DFT-r2SCAN gives cubic AgLi$_2$Sn (#225) a reflectance (450 nm) of 73 %, a reflectance (550 nm) of 47 %, a reflectance (633 nm) of 50 % and a reflectance (650 nm) of 52 %. DFT-r2SCAN predicts that monoclinic GaIrSr (#12) has a reflectance (450 nm) of 49 %, a reflectance (550 nm) of 46 %, a reflectance (633 nm) of 43 % and a reflectance (650 nm) of 43 %. DFT-r2SCAN gives monoclinic AlS$_5$Y$_6$ (#12) a reflectance (450 nm) of 35 %, a reflectance (550 nm) of 38 %, a reflectance (633 nm) of 42 % and a reflectance (650 nm) of 43 %. DFT-r2SCAN predicts that monoclinic Mg$_3$PtSn (#12) has a reflectance (450 nm) of 61 %, a reflectance (550 nm) of 57 %, a reflectance (633 nm) of 57 % and a reflectance (650 nm) of 57 %. DFT-r2SCAN predicts that tetragonal BNi$_2$RuSc (#123) has a reflectance (450 nm) of 50 %, a reflectance (550 nm) of 57 %, a reflectance (633 nm) of 59 % and a reflectance (650 nm) of 58 %. DFT-r2SCAN predicts that ErCuSi (P63/mmc) has a reflectance (450 nm) of 32 %, a reflectance (550 nm) of 54 %, a reflectance (633 nm) of 63 % and a reflectance (650 nm) of 63 %. DFT-r2SCAN gives zeta′-Au$_5$Sn a reflectance (450 nm) of 59 %, a reflectance (550 nm) of 69 %, a reflectance (633 nm) of 76 % and a reflectance (650 nm) of 77 %. DFT-r2SCAN gives monoclinic ordered BaGa$_{1.5}$Al$_{0.5}$ (#8) a reflectance (450 nm) of 60 %, a reflectance (550 nm) of 58 %, a reflectance (633 nm) of 58 % and a reflectance (650 nm) of 58 %.